Calculated properties

[HISS] Rh₂Cu₃ in I4/mmm, no. 139: theoretical band gap = 0.00 eV